* NiAl5 intermetallic in P-3m1, no. 164, (11-20) face, thickness t = 5.6 Å: DFT (PBEsol) γ_surf 1.28 J/m²